Simulation summary

NbS2, sheet, bilayer, parallel stacking, S over S by rev-vdW-DF2 => lattice parameter a 3.324 Å, avg. NN distance r_NN 2.476 Å, thickness d from the bottommost to the topmost atom 9.634 Å, interlayer separation d (center to center) 6.497 Å
Co2Hf (space group #227) by TPSS => average DOS within approximately ±0.4 eV of the Fermi level 1.295 states/eV per atom